+1.5% strained Os(0001) at 100 Pa and 25 °C was studied in PBE (remark: counted from water less hydrogen), where its ΔE(O*) equals -0.17 eV. Within RPBE, Pt/Ru(0001), 260 °C, 10000 Pa (remark: counted from water less hydrogen) is found to have a ΔE(O*) of 2.26 eV.